At the r²SCAN level, Ca_La in cubic LaB6 (lanthanum hexaboride) [Pm-3m] (1 in every 4 substituted) (remark: doubtful) shows a substitution energy E_sub of 1.02 eV.
According to LDA, orthorhombic ordered LaCl1.5I1.5 [Amm2] has a unit cell dimension a of 9.240 angstrom, a cell length b of 4.280 angstrom and a unit-cell parameter c of 11.96 angstrom.
At the r²SCAN level, the (100) surface plane of tetragonal LiBGeO4 [I-4] (6.8 Å thick) shows an electron affinity χ of 2.79 eV.
According to HSE06@PBE, a two-dimensional (2D) nanosheet of trigonal PtAsF [P3m1] (2 layers thick) has a calculated band gap of 0.84 eV.